Calculated properties

crystal	space group	method	shear modulus (Hill average) [GPa]	Young's modulus (Hill average) [GPa]	Poisson's ratio (Hill average)	longitudinal speed of sound in a polycrystal [km/s]	transverse speed of sound in a polycrystal [km/s]	elastic Debye temperature [K]
scandium aluminum silicide (ScAlSi)	Cmcm	PET-OMat-S (machine-learned potential)	65.84	160.5	0.218	7.577	4.548	578.1